DFT results

r²SCAN+rVV10 predicts that tetragonal Li$_{2}$Ti$_{4}$Os$_{2}$Rh$_{3}$ [No. 139] has a calculated density of 9.38 g/cm^3, a crystal binding energy relative to isolated atoms of 5.89 eV per atom and a density of states at the Fermi energy of 0.46 per eV per atom.